Calculated properties

[rev-vdW-DF2//r2SCAN+rVV10] amorphous HfO2 with 6.7 OH per nm², reaction [C4H9S]* + Hf(MeCp)2Me2 → Me* + [C4H9S]Hf(MeCp)2Me (Hf(MeCp)2Me2 = dimethylbis(methylcyclopentadienyl)hafnium) at a full inhibitor layer of butanethiol (bound by BuSH + OH* → C4H9S* + H2O; 3.3 per nm²), less one molecule per cell,, 1.19 nm² cell (remark: not checked against measurements; one patch of a glass that a learned potential made): saddle-point energy relative to the isolated reactants = 0.59 eV, activation barrier relative to the adsorbed state = 1.41 eV, reaction energy from the separated reactants to the adsorbed products = 0.59 eV, reaction energy including product desorption, relative to the separated reactants = 1.41 eV
[rev-vdW-DF2//r2SCAN+rVV10] bare Cu(111), reaction Hf(NMe2)4 → Hf(NMe2)3* + NMe2* (Hf(NMe2)4 = tetrakis(dimethylamido)hafnium) at a full inhibitor layer of methanethiol (bound by MeSH → CH3S* + ½ H2; 6.1 per nm²), less one molecule per cell,, 1.48 nm² cell (remark: not checked against measurements; the inhibitors move aside, over an unknown barrier): saddle-point energy relative to the isolated reactants = 0.32 eV, activation barrier relative to the adsorbed state = 0.65 eV, reaction energy from the separated reactants to the adsorbed products = 0.11 eV
[r2SCAN+rVV10] Ru(0001) (clean surface), reaction Ta(NMe2)5 → Ta(NMe2)4* + NMe2* (Ta(NMe2)5 = pentakis(dimethylamido)tantalum) at a full inhibitor layer of butanethiol (bound by BuSH → C4H9S* + ½ H2; 5.7 per nm²), less one molecule per cell,, 1.57 nm² supercell (remark: not checked against measurements; from a constrained structure, not a true saddle): saddle-point energy relative to the isolated reactants = 5.79 eV, activation barrier relative to the adsorbed state = 6.48 eV, inhibitor-induced shift in transition-state energy (inhibited minus uninhibited surface, each at its best site) = 8.11 eV
[ωB97M-V//r2SCAN+rVV10] amorphous Si3N4 with 4.3 NH2 and 4.3 NH per nm², reaction N-H* + Hf(NO3)4 → N-Hf(NO3)3* + HNO3 at a full inhibitor layer of acetic acid (bound by AcOH + NH2* → C2H3O2* + NH3; 4.3 per nm²), 1.16 nm² cell (remark: not checked against measurements; from a constrained structure, not a true saddle; its edge-sharing tetrahedra may be unusually reactive; one patch of a glass that a learned potential made; the slab has a lower form): saddle-point energy relative to the isolated reactants = 0.24 eV, activation barrier relative to the adsorbed state = 1.62 eV, inhibitor-induced shift in transition-state energy (inhibited minus uninhibited surface, each at its best site) = 1.03 eV
[rev-vdW-DF2//r2SCAN+rVV10] a-SiO2 (4.1 OH/nm²), reaction O-[C5H13O2Si]* + MoO2Cl2 → O-MoOCl2(O[C5H13O2Si])* at a full inhibitor layer of trimethoxy(propyl)silane (bound by Si(nPr)(OMe)3 + H* → SiC5H13O2* + CH4O; 2.8 per nm²), less one molecule per cell,, 1.45 nm² supercell (remark: not checked against measurements; from a constrained structure, not a true saddle; one patch of a glass that a learned potential made; the slab has a lower form; the true top may be higher): saddle-point energy relative to the isolated reactants = 0.76 eV, activation barrier relative to the adsorbed state = 1.42 eV
[rev-vdW-DF2//r2SCAN+rVV10] bare Co(0001), reaction [C4H7O]* + Ru(EtCp)2 → EtCp* + [C4H7O]Ru(EtCp)* (Ru(EtCp)2 = bis(ethylcyclopentadienyl)ruthenium) at a full inhibitor layer of butanal (bound by butanal → C4H7O* + ½ H2; 6.1 per nm²), less one molecule per cell,, 1.47 nm² cell (remark: not checked against measurements; a structure isn't fully relaxed; from a constrained structure, not a true saddle; the reference layer relaxed to a lower form): saddle-point energy relative to the isolated reactants = 5.74 eV, activation barrier relative to the adsorbed state = 6.16 eV
[r2SCAN+rVV10] amorphous MoO3, OH coverage 4.1 nm⁻² (native MoOx model), reaction Hf(NMe2)4 → Hf(NMe2)3* + NMe2* (Hf(NMe2)4 = tetrakis(dimethylamido)hafnium) at a full inhibitor layer of ethanol (bound by EtOH + OH* → C2H5O* + H2O; 3.4 per nm²), less one molecule per cell,, 1.46 nm² supercell (remark: not checked against measurements; from a constrained structure, not a true saddle; one patch of a glass that a learned potential made): saddle-point energy relative to the isolated reactants = -1.68 eV, inhibitor-induced shift in transition-state energy (inhibited minus uninhibited surface, each at its best site) = -0.43 eV
[PBE0-D3(BJ) on r2SCAN+rVV10 geometries] hydrogenated amorphous silicon carbonitride (SiCN:H) with 39% H (modelled as Si36N22C28H54), reaction Si-H + HCl → Si-Cl + H2 of one molecule with one Si-H bond, at one 1.49 Å bond picked as typical, with the attacked Si bonded to 2 H and 2 C, and the leaving H to 1 Si (remark: barely checked against measurements; the glass is a bond-switching model; probably about 0.2 eV too low, to judge by coupled cluster on molecules): barrier height ΔE‡ relative to the infinitely separated molecule and glass = 0.92 eV, energy barrier relative to the most stable pre-reaction complex at the bond = 1.53 eV
[optB88-vdW//r2SCAN+rVV10] Cu2O(100) surface bearing 5.6 bridging OH groups per nm², representing the native oxide of copper, reaction MoOCl4 → MoOCl3* + Cl*, 1.43 nm² supercell (remark: r2SCAN+rVV10 missed its lab check on barriers; a spin crossing wasn't calculated): saddle-point energy relative to the isolated reactants = -1.77 eV
[PBE0-D3(BJ) on r2SCAN+rVV10 geometries] hydrogenated amorphous silicon nitride (SiN:H) with 20% H (modelled as Si44N62H26), reaction Si-H + CH3OH → Si-OCH3 + H2 of one molecule with one Si-H bond, at one 1.47 Å bond picked as typical, with the attacked Si bonded to H at 1.47, N at 1.69, N at 1.70 and N at 1.71 Å, and the leaving H to 1 Si (remark: barely checked against measurements; the glass is a bond-switching model; probably about 0.2 eV too low, to judge by coupled cluster on molecules): barrier height ΔE‡ relative to the infinitely separated molecule and glass = 1.82 eV, energy barrier relative to the most stable pre-reaction complex at the bond = 2.75 eV
[r2SCAN+rVV10] a-TiO2 (4.1 OH/nm²), reaction O-H* + Ti(NMe2)4 → O-Ti(NMe2)3* + HNMe2 (Ti(NMe2)4 = tetrakis(dimethylamido)titanium) at a full inhibitor layer of (dimethylamino)trimethylsilane (bound by SiMe3(NMe2) + H* → SiC3H9* + C2H7N; 3.4 per nm²), less one molecule per cell,, 1.46 nm² supercell (remark: not checked against measurements; one patch of a glass that a learned potential made): saddle-point energy relative to the isolated reactants = -0.93 eV, reaction energy from the separated reactants to the adsorbed products = -1.73 eV, reaction energy including product desorption, relative to the separated reactants = -1.43 eV
[rev-vdW-DF2 on r2SCAN+rVV10 geometries] amorphous InGaZnO4, reaction In-O + H2O → In-OH + H-O of one molecule with one In-O bond, at one 2.12 Å bond picked for a low transition state, with the attacked In bonded to 6 O, and the leaving O to 1 Zn and 2 In at angles of 116° and 138° to the bond (remark: barely checked against measurements; a learned potential made the glass; other bonds change too; probably about 0.2 eV too low, to judge by coupled cluster on molecules; the search is unsure in glasses with a metal; the attacked bond doesn't fully break): barrier height ΔE‡ relative to the infinitely separated molecule and glass = 0.09 eV
[r2SCAN+rVV10] amorphous Hf2Si2O5N2, reaction Hf-N + H2O → Hf-OH + H-N of one molecule with one Hf-N bond, lowest found in a search over such bonds (remark: barely checked against measurements; a learned potential made the glass; probably about 0.2 eV too low, to judge by coupled cluster on molecules; the search is unsure in glasses with a metal; the attacked bond doesn't fully break): barrier height ΔE‡ relative to the infinitely separated molecule and glass = -0.72 eV
[r2SCAN on r2SCAN+rVV10 geometries] silicon-rich amorphous SiN:H containing 13 at.% hydrogen (modeled as Si52N56H16), reaction Si-N + HF → Si-F + H-N of one molecule with one Si-N bond, for one typical Si–N bond of length 1.71 Å, Si bound to 1 H and 3 N, departing N bound to 3 Si, Si–N–Si angles of 115° and 118° to this bond (remark: barely checked against measurements; the glass is a bond-switching model; probably about 0.2 eV too low, to judge by coupled cluster on molecules; the attacked bond doesn't fully break): barrier height ΔE‡ relative to the infinitely separated molecule and glass = 1.14 eV, energy barrier relative to the most stable pre-reaction complex at the bond = 1.05 eV
[rev-vdW-DF2//r2SCAN+rVV10] bare (001) face of TiSi2 in the C54 structure (Strukturbericht notation), reaction Hf(NMe2)4 → Hf(NMe2)3* + NMe2* (Hf(NMe2)4 = tetrakis(dimethylamido)hafnium) at a full inhibitor layer of butanethiol (bound by BuSH → C4H9S* + H*; 5.1 per nm²), 1.57 nm² supercell (remark: not checked against measurements; a surface atom is drawn up, over an unknown barrier; from a constrained structure, not a true saddle; includes a rearrangement of the surface; other bonds change too; the inhibitors move aside, over an unknown barrier; the slab has a lower form): saddle-point energy relative to the isolated reactants = 3.24 eV, activation barrier relative to the adsorbed state = 3.72 eV, inhibitor-induced shift in transition-state energy (inhibited minus uninhibited surface, each at its best site) = 5.86 eV
[optB88-vdW//r2SCAN+rVV10] pristine (100) surface of TiN, reaction [C6H5S]* + Ru(tmm)(CO)3 → [C6H5S]Ru(tmm)(CO)2* + CO (Ru(tmm)(CO)3 = tricarbonyl(trimethylenemethane)ruthenium) at a full inhibitor layer of benzenethiol (bound by PhSH → C6H5S* + ½ H2; 2.8 per nm²), 1.78 nm² supercell (remark: not checked against measurements; a higher saddle may lie on the way; a spectator ligand has slipped on or left its metal; an unconfirmed saddle): saddle-point energy relative to the isolated reactants = 0.79 eV
[rev-vdW-DF2//r2SCAN+rVV10] bare W(110), reaction [C4H10O3P]H* + Hf(NMe2)4 → [C4H10O3P]Hf(NMe2)3* + HNMe2 (Hf(NMe2)4 = tetrakis(dimethylamido)hafnium) at a full inhibitor layer of butylphosphonic acid (bound by BuPO3H2 → PC4H10O3* + ½ H2; 5.4 per nm²), 1.48 nm² cell (remark: not checked against measurements; from a constrained structure, not a true saddle): saddle-point energy relative to the isolated reactants = 4.72 eV, activation barrier relative to the adsorbed state = 5.36 eV
[r2SCAN+rVV10] amorphous Al2O3 with 7.2 OH per nm², reaction OH* + triazole → C2H2N3* + H2O (triazole = 1,2,4-triazole), 1.11 nm² cell (remark: this method missed its lab check on barriers; a lower path may exist; one patch of a glass that a learned potential made; other bonds change too; the slab has a lower form): saddle-point energy relative to the isolated reactants = -0.54 eV
[rev-vdW-DF2//r2SCAN+rVV10] Mo(110) (clean surface), reaction Mo(C6H6)2 → C12H11Mo* + H* (by C-H scission) at a full inhibitor layer of acetic acid (bound by AcOH → C2H3O* + O* + ½ H2; 3.9 per nm²), 1.54 nm² supercell (remark: not checked against measurements; a structure isn't fully relaxed; the top may be a constrained point on the way into the layer): saddle-point energy relative to the isolated reactants = 1.57 eV, inhibitor-induced shift in transition-state energy (inhibited minus uninhibited surface, each at its best site) = 4.50 eV
[optB88-vdW//r2SCAN+rVV10] amorphous Ta2O5 with 4.7 OH per nm², reaction [C6H6N]* + Ru(tmm)(CO)3 → [C6H6N]Ru(tmm)(CO)2* + CO (Ru(tmm)(CO)3 = tricarbonyl(trimethylenemethane)ruthenium) at a full inhibitor layer of aniline (bound by aniline + OH* → C6H6N* + H2O; 3.9 per nm²), less one molecule per cell,, 1.27 nm² cell (remark: not checked against measurements; from a constrained structure, not a true saddle; one patch of a glass that a learned potential made; the slab has a lower form): saddle-point energy relative to the isolated reactants = 1.57 eV, activation barrier relative to the adsorbed state = 2.35 eV
[rev-vdW-DF2 on r2SCAN+rVV10 geometries] amorphous Si2N2O, reaction Si-N + H2O → Si-OH + H-N of one molecule with one Si-N bond, at one 1.87 Å bond picked for a low product, with the attacked Si bonded to 1 O and 3 N, and the leaving N to 3 Si at angles of 89° and 153° to the bond (remark: barely checked against measurements; a learned potential made the glass; probably about 0.2 eV too low, to judge by coupled cluster on molecules; the highest of 2 saddles; a higher saddle may lie on the way): barrier height ΔE‡ relative to the infinitely separated molecule and glass = 0.78 eV, energy barrier relative to the most stable pre-reaction complex at the bond = 1.18 eV
[rev-vdW-DF2//r2SCAN+rVV10] Si(100)-2×1:H, with a single H on every dimer atom, reaction Si-H* + MoO2Cl2 → Si-Cl* + MoHO2Cl at a full inhibitor layer of butylphosphonic acid (bound by BuPO3H2 + H* → PC4H10O3* + H2; 5.1 per nm²), less one molecule per cell,, 1.18 nm² supercell (remark: not checked against measurements; from a constrained structure, not a true saddle): saddle-point energy relative to the isolated reactants = 0.88 eV, activation barrier relative to the adsorbed state = 1.58 eV, inhibitor-induced shift in transition-state energy (inhibited minus uninhibited surface, each at its best site) = 0.33 eV
[r2SCAN+rVV10] bare Pt(111), reaction [C5H7O2]* + Ru(tmm)(CO)3 → [C5H7O2]Ru(tmm)(CO)2* + CO (Ru(tmm)(CO)3 = tricarbonyl(trimethylenemethane)ruthenium) at a full inhibitor layer of acetylacetone (enol) (bound by Hacac → C5H7O2* + ½ H2; 2.4 per nm²), 1.67 nm² cell (remark: not checked against measurements; an unconfirmed saddle): saddle-point energy relative to the isolated reactants = 1.17 eV, activation barrier relative to the adsorbed state = 1.85 eV
[PBE0-D3(BJ) on r2SCAN+rVV10 geometries] Si40O70 model of amorphous SiOₓ with x = 1.75, reaction Si-O + HF → Si-F + H-O of one molecule with one Si-O bond, single typical site: bond length 1.62 Å, Si under attack with 4 O neighbors, departing O with 2 Si neighbors and a bond angle of 125° (remark: barely checked against measurements; the glass is a bond-switching model; probably about 0.2 eV too low, to judge by coupled cluster on molecules; the attacked bond doesn't fully break): barrier height ΔE‡ relative to the infinitely separated molecule and glass = 0.99 eV, energy barrier relative to the most stable pre-reaction complex at the bond = 1.38 eV